First-principles data

| formula | method | log10 of the forward rate coefficient in s⁻¹ at 200 °C | log10 of the forward rate coefficient in s⁻¹ at 300 °C | log10 of the forward rate coefficient in s⁻¹ at 400 °C | base-10 logarithm of the per-site reverse rate constant in s⁻¹ at 300 °C and unit coverages |
|---|---|---|---|---|---|
| MoH* → Mo* + H* on Mo(111) | harmonic transition-state theory on RPBE//rev-vdW-DF2 | 10.5 | 11.0 | 11.3 | 11.4 |